Simulation summary

At the AK13 level, K2BaIrO4 (I-4m2) (-1% biaxial strain in the (001) plane) shows a maximum atom-resolved spin moment of 1.745 μB.
According to PBEsol, LiMgCoPb (F-43m) (remark: doubtful) has a maximum atom-resolved spin moment of 0.197 μB.
At the HSE06 level, CrNiSi (Pnma) (spins up-down-up-down) shows a maximum atom-resolved spin moment of 3.164 μB.
At the PBEsol0 level, BaNiTe2O8 (R-3) (spins parallel) shows a maximum atom-resolved spin moment of 1.679 μB.
At the OFR2 level, AgNiRhCl6 (P-31m) (on the lattice of KNiRhCl6) shows a maximum atom-resolved spin moment of 1.486 μB.
At the HSE06 level, Ca3CoO (Pm-3m) (spins up-up-down) shows a maximum atom-resolved spin moment of 2.148 μB.
At the PBEsol level, Na3Mn2SbO6 (C2/m) shows a maximum atom-resolved spin moment of 4.380 μB.
According to PBEsol, Ba6Ni5O15 (R32) (at 3 GPa) has a maximum atom-resolved spin moment of 1.474 μB.
At the SCAN level, Zr2TiVS8 (P-3m1) (at 4 GPa) shows a maximum atom-resolved spin moment of 1.238 μB.
At the HSE12s level, RbCuMnTe2 (I-4m2) (+2.4% uniaxial strain along [001], other dimensions held) shows a maximum atom-resolved spin moment of 4.544 μB.
According to HSE06, UCuAs2 (P4/nmm) (+1.5% biaxial strain in the (001) plane) (remark: doubtful: differences from other cells or methods may come from unequal k-meshes, smearings or other settings) has a maximum atom-resolved spin moment of 2.014 μB.
At the PBEsol level, Rb3MnO4 (I-42m) (on the lattice of K3MnO4) shows a maximum atom-resolved spin moment of 1.568 μB.
According to r2SCAN, CsK2RhO2 (I4/mmm) has a maximum atom-resolved spin moment of 1.394 μB.
At the BLYP level, Cs2NaMnH6 (P-3m1) (spins 120° spiral) shows a maximum atom-resolved spin moment of 2.035 μB and a relative total energy (ferromagnetic start = 0) of -0.537 meV per Mn atom.
According to TASK, ErSb2O4Cl (P4/mmm) has a maximum atom-resolved spin moment of 2.852 μB.
According to HSE06, CdLa2MnO6 (R3) (R3 order with 43% unlike pairs) has a maximum atom-resolved spin moment of 2.778 μB and a relative energy E_rel (reference: R-3 ordering) of 78.48 meV atom⁻¹.